DFT results

Q: What does r2SCAN give for V6NiBi2 [No. 189] (remark: without LO-TO splitting)?
A: The top zone-centre optical mode is 296 1/cm.

Task: estimate the MACE-MPA-0 (machine-learned potential) result for PtCuGaMg [F-43m] (remark: without LO-TO splitting).
Answer: top zone-centre optical mode 273 1/cm

Task: estimate the PBEsol result for LaPt2As [No. 122] (remark: without LO-TO splitting).
Answer: top zone-centre optical mode 313 1/cm

Task: estimate the MACE-MPA-0 (machine-learned potential) result for Mn2FeSi [P4/mmm] (remark: without LO-TO splitting).
Answer: top zone-centre optical mode 279 1/cm

Task: estimate the PET-OMat-S (machine-learned potential) result for SmAuO3 [No. 221] (remark: without LO-TO splitting).
Answer: top zone-centre optical mode 691 1/cm

Q: What does PBEsol give for PaRu2In [No. 225] (under biaxial strain of -0.8% in the (001) plane) (remark: without LO-TO splitting)?
A: The top zone-centre optical mode is 165 1/cm.

Q: What does PET-OMat-S (machine-learned potential) give for chromium titanium aluminum carbide (TiCr2AlC2) [No. 194] (remark: without LO-TO splitting)?
A: The top zone-centre optical mode is 649 1/cm.

Q: What does SevenNet-0 (machine-learned potential) give for PdAuSn6 [No. 148] (remark: without LO-TO splitting)?
A: The top zone-centre optical mode is 152 1/cm.

Q: What does PET-OMat-S (machine-learned potential) give for TaWMoCo5 [No. 38] (remark: without LO-TO splitting)?
A: The top zone-centre optical mode is 272 1/cm.

Task: estimate the SevenNet-l3i5 (machine-learned potential) result for PdPt4 [No. 12] (remark: without LO-TO splitting).
Answer: top zone-centre optical mode 180 1/cm

Q: What does rVV10 give for TiNb3S4Se4 [No. 156] (remark: without LO-TO splitting)?
A: The top zone-centre optical mode is 354 1/cm.

Q: What does PBEsol give for LiTaOsSn [No. 216] (remark: without LO-TO splitting)?
A: The top zone-centre optical mode is 422 1/cm.

Q: What does PBEsol give for Mn2Al [No. 139] (remark: without LO-TO splitting)?
A: The top zone-centre optical mode is 393 1/cm.

Q: What does HSE06 give for SrRh2S6 [No. 162] (remark: without LO-TO splitting)?
A: The top zone-centre optical mode is 325 1/cm.

Task: estimate the PET-OMAD-S (machine-learned potential) result for Pb2SbTaO6 [No. 148] (at a pressure of 6 GPa) (remark: without LO-TO splitting).
Answer: top zone-centre optical mode 740 1/cm

Q: What does MACE-MPA-0 (machine-learned potential) give for Gd2Rh3Al [No. 166] (remark: without LO-TO splitting)?
A: The top zone-centre optical mode is 303 1/cm.

Q: What does r2SCAN give for a two-dimensional crystal of chromium ditelluride (CrTe2) (remark: without LO-TO splitting)?
A: The top zone-centre optical mode is 213 1/cm.

Q: What does Stillinger-Weber (force field) give for Cd6S5Se [P31m] (remark: without LO-TO splitting)?
A: The top zone-centre optical mode is 378 1/cm.

Q: What does MACE-MPA-0 (machine-learned potential) give for Ge2Bi2Te5 [No. 8] (remark: without LO-TO splitting)?
A: The top zone-centre optical mode is 156 1/cm.

Q: What does PET-OMat-S (machine-learned potential) give for Zr2BC [No. 63] (remark: without LO-TO splitting)?
A: The top zone-centre optical mode is 621 1/cm.

Q: What does SevenNet-0 (machine-learned potential) give for Sn2LaTaO6 [R-3] (remark: without LO-TO splitting)?
A: The top zone-centre optical mode is 675 1/cm.

Q: What does r2SCAN+D3(BJ) give for C6H12N2S4 [No. 2] (at a pressure of 4 GPa) (remark: without LO-TO splitting)?
A: The top zone-centre optical mode is 3271 1/cm.

Q: What does PBEsol give for Zn2SbTi3O8 [No. 166] (remark: without LO-TO splitting)?
A: The top zone-centre optical mode is 604 1/cm.

Q: What does HSE06 give for InHfZr2N4 [No. 10] (remark: without LO-TO splitting)?
A: The top zone-centre optical mode is 582 1/cm.

Task: estimate the PBEsol result for Sr3CaSe4 [No. 221] (under +2.25% shear between [110] and [001]) (remark: without LO-TO splitting).
Answer: top zone-centre optical mode 161 1/cm

Q: What does MACE-MPA-0 (machine-learned potential) give for Ge2Si7C [No. 44] (remark: without LO-TO splitting)?
A: The top zone-centre optical mode is 493 1/cm.

Task: estimate the PET-OMat-S (machine-learned potential) result for MnNi7 [No. 139] (remark: without LO-TO splitting).
Answer: top zone-centre optical mode 286 1/cm

Q: What does PBEsol give for Sr2CuPBi [No. 11] (remark: without LO-TO splitting)?
A: The top zone-centre optical mode is 377 1/cm.

Q: What does MACE-MPA-0+D3(BJ) (machine-learned potential) give for bromoform (CHBr3) [No. 173] (remark: without LO-TO splitting)?
A: The top zone-centre optical mode is 3097 1/cm.

Task: estimate the PET-OMAD-S (machine-learned potential) result for Ca2Zn4S5Te [No. 143] (remark: without LO-TO splitting).
Answer: top zone-centre optical mode 344 1/cm

Task: estimate the PET-OMat-S (machine-learned potential) result for MnFe2Pb3 [No. 65] (remark: without LO-TO splitting).
Answer: top zone-centre optical mode 209 1/cm

Q: What does PBEsol give for TaPd2Au [No. 166] (remark: without LO-TO splitting)?
A: The top zone-centre optical mode is 210 1/cm.